Calculated properties

Crystal & System & Theory & Mean Ge–host bond length d_avg at a site in the second atomic layer [Å] & ⟨d(Ge–host)⟩, layer 4 [Å] & Mean bond length ⟨d(Ge–host)⟩ for Ge at a site in the 6th atomic layer [Å] & Mean length of the Ge atom's bonds to the host (in the eighth atomic layer) [Å] & Mean length of the Ge atom's bonds to the host (in the tenth atomic layer) [Å] \\
\hline
H-covered GaP(001)-2×2 & neutral Ge atom on Ga's site, one H on each dimer, 1.18 nm² cell & r2SCAN+rVV10 & 2.46 & 2.47 & 2.41 & 2.42 & 2.41 \\